LDA run on NiPt3Fe4 (P4/mmm), (110) surface, film thickness 3.8 Å finished: computed band gap E_g = 0.00 eV
r²SCAN run on Mo5Ag (C2/m) finished: minimum interatomic distance = 2.637 Å
WC run on Au3K3As2 (R-3m), Pb incorporated on the Au sublattice, site fraction 1/12 (remark: doubtful) finished: total magnetization of the cell = 0.333 μB, largest single-site spin moment (m_max) = 0.132 μB
GGA-PBEsol run on Ga3Ni2RhZr3 (P-62m) finished: heat of formation = -0.74 eV per atom
vdW-DF3-opt2 run on Al4AuSrGe2 (R-3m), neutral Au-on-Ge antisite defect, 32-atom cell, chemical potentials of the pure elements (remark: doubtful: it includes the strain energy of another functional's geometry) finished: E_f = 0.10 eV
GGA-PBEsol run on ZrHfCS (R3m), (11-20) surface, film thickness 10.1 Å finished: vacuum work function = 3.53 eV
r2SCAN+rVV10 run on Ta2W2SSe7 (Pm), In substituting for W (next to 2 S and 4 Se), 1 in 8 finished: density of electronic states g(E) within roughly 0.4 eV on either side of the Fermi level = 0.368 states/eV per atom
r²SCAN run on Ni2Cu13 (P-1), (001) surface, 13.9 Å film finished: vacuum work function = 4.44 eV
LAK run on KBH4 (P42/nmc), (100) surface, 7.0 Å film finished: IP = 6.72 eV
r²SCAN run on Mg2FeH6 (dimagnesium iron hexahydride) (Fm-3m), neutral vacancy on the Fe sublattice, 36-atom cell, chemical potentials of the pure elements finished: E_f = 6.85 eV
LDA run on AcSbOSe2 (P4/nmm), isolated sheet, 2 layers thick finished: cleaving energy = 0.45 J m-2
HSE06 run on AgPt3Sc4 (R-3m) finished: density of electronic states g(E) within roughly 0.4 eV on either side of the Fermi level = 0.480 states/eV per atom
r²SCAN run on Au5Cu3 (P4/mmm), Ag substituting for Cu (site 1 of 2), 8.33% Ag (remark: doubtful: the k-mesh, or the interpolation on it, may be too coarse) finished: cell length a = 2.912 Å, lattice parameter c = 14.62 Å
r2SCAN+rVV10 run on HfGeN2O (Cm), C substituting for N (next to 2 Ge and 1 Hf), 1 in 14 finished: total magnetization of the cell = 1 μB, largest single-site spin moment (m_max) = 0.552 μB
HSE06 run on Pd12IrCo11 (P3m1) (remark: doubtful: the cells may be in different spin or electronic states, so their differences needn't come from the stated change) finished: density of electronic states g(E) within roughly 0.4 eV on either side of the Fermi level = 0.326 states/eV per atom, spin polarization around the Fermi energy = -30.07 %, largest single-site spin moment (m_max) = 2.393 μB
vdW-DF2 run on Fe2MnGeN (I4/mcm) (remark: not the ground state) finished: density of electronic states g(E) within roughly 0.2 eV on either side of the Fermi level = 0.841 states/eV per atom, spin polarization around the Fermi energy = 24.71 %, largest single-site spin moment (m_max) = 0.780 μB